According to r²SCAN, MgO3Pt (Cmcm) (remark: doubtful) has a hole conductivity effective mass (directional harmonic mean) of 2.101 m₀.
At the HSE level, Cu2HgSSeSiTe2 (Cm) shows a hole conductivity effective mass (directional harmonic mean) of 0.242 m₀ and a ΔE_mix vs. Cm Cu2HgSiSSe3 and Cm Cu2HgSiSTe3 of 12.04 meV per atom.